GaMe3 adsorbed on bare Si(100), with buckled dimers (p(2×2)), 0.85 intact molecules per nm² | r2SCAN+rVV10 (remark: at best metastable, as a reacted form is lower in r2SCAN+rVV10) | length of the shortest adsorbate-to-surface Ga-Si bond 2.65 Å | largest Ga-C bond length change upon adsorption 0.038 Å